Calculated properties

Q: What does r2SCAN give for tetragonal tungsten dioxydibromide in P4/mmm?
A: The calculated energy gap is 0.41 eV.